| crystal | system | theory | remark | result |
|---|---|---|---|---|
| vapor-phase abstraction reaction between CuI and CH3 that yields a free Cu atom and CH3I | - | r2SCAN-D4//ωB97X-D3(BJ) | the same calculation in ωB97M-V missed its lab check on activation energies; the saddle lies below the separated products | activation enthalpy ΔH‡ at 298 K for the doublet pathway from isolated reactants 4.4 kJ mol⁻¹ |
| gas-phase reaction MoO2Cl2 + C6H5OH → MoO(OC6H5)(OH)Cl2 | second reactant: a molecular model of a phenolic hydroxyl; surface modeled: an oxidised carbon mask, or a resist | ωB97M-V//ωB97X-D3(BJ) | not checked against measurements | enthalpy of activation at 298 K (singlet pathway, from separated reactants) 73.8 kJ mol⁻¹ |
| the gas-phase reaction Y(NHMe)3 → YH(NHMe)2 + HN=CH2 | - | ωB97M-V//PBE0-D3(BJ) | not checked against measurements; the saddle lies below the separated products | ΔH‡ (298 K), one step 113.8 kJ mol⁻¹; G_TS − G_reactants at 298 K and 1 bar, single step 115 kJ mol⁻¹; G_TS − G_reactants at 500 K and 1 bar, single step 116 kJ mol⁻¹; G_TS − G_reactants at 700 K and 1 bar, single step 116 kJ mol⁻¹ |
| gas-phase reaction MoH2Cp2 + Si(NH2)4 → MoH2(NHSi(NH2)3)Cp + CpH | second reactant: a molecular model of an amino group; surface modeled: silicon nitride | r2SCAN-D4//ωB97X-D3(BJ) | not checked against measurements; another of the model's groups binds in the highest saddle, which may lie too low | enthalpy of activation at 298 K (singlet pathway, from separated reactants) 147.1 kJ mol⁻¹ |
| gas-phase ligand exchange Pt(CH3)2(cod) + BH3 → PtH(CH3)(cod) + BH2CH3 | cod: 1,5-cyclooctadiene | r2SCAN-D4//ωB97X-D3(BJ) | not checked against measurements | enthalpy of activation at 298 K (singlet pathway, from separated reactants) -19.6 kJ mol⁻¹ |
| gas-phase reaction CH3CH2SH + cyclo[OSiH2OSiH2OSiH2] → CH3CH2SSiH2OSiH2OSiH2OH | second reactant: a molecular model of a siloxane ring of three Si; surface modeled: silica | PBE0-D3(BJ)//ωB97X-D3(BJ) | not checked against measurements | enthalpy of activation at 298 K (singlet pathway, from separated reactants) 112.3 kJ mol⁻¹ |
| gas-phase ligand exchange NbH3Cp2 + Al(CH3)3 → NbH2(CH3)Cp2 + AlH(CH3)2 | - | PBE0-D3(BJ)//ωB97X-D3(BJ) | not checked against measurements | enthalpy of activation at 298 K (singlet pathway, from separated reactants) 101.4 kJ mol⁻¹ |
| gas-phase reaction Ca(OEt)2 → CaH(OEt) + MeCHO | - | ωB97M-V//PBE0-D3(BJ) | not checked against measurements; the saddle lies below the separated products | ΔH‡ (298 K), one step 140.5 kJ mol⁻¹; G_TS − G_reactants at 298 K and 1 bar, single step 139 kJ mol⁻¹; G_TS − G_reactants at 500 K and 1 bar, single step 138 kJ mol⁻¹; G_TS − G_reactants at 700 K and 1 bar, single step 138 kJ mol⁻¹ |
| the gas-phase reaction Mg(EtCp)2 + NH3 → Mg(EtCp)(NH2) + EtCpH | - | PBE0-D3(BJ) | not checked against measurements; the saddle lies below the separated products; the barrier from the reactants' complex may be much higher | enthalpy of activation at 298 K (one step, relative to separated reactants) 65.1 kJ mol⁻¹; ΔS_act at 298 K, 1 bar (one step, reactants at infinite separation) -142 J/(mol K) |
| the gas-phase oxidative addition RhCl(CO)2 + Si2H6 → Rh(SiH3)2Cl(CO)2 | - | CCSD(T)//ωB97X-D3(BJ) | the same calculation in ωB97M-V missed its lab check on activation energies; its basis overbinds saddles with such heavy atoms, so the barrier is probably too low | enthalpy of activation at 298 K (singlet pathway, from separated reactants) -71.9 kJ mol⁻¹ |
| gas-phase reaction SiH3Br → SiHBr + H2 | - | r2SCAN+rVV10//PBE0-D3(BJ) | the same calculation in ωB97M-V missed its lab check on main-group barriers | enthalpy of activation at 298 K for a single step 238.7 kJ mol⁻¹ |
| gas-phase reaction Hf(MeCp)2Me(OMe) + H2O → Hf(MeCp)Me(OH)(OMe) + MeCpH | - | r2SCAN-D4//PBE0-D3(BJ) | not checked against measurements; the barrier from the reactants' complex may be much higher | enthalpy of activation at 298 K (one step, relative to separated reactants) 56.7 kJ mol⁻¹ |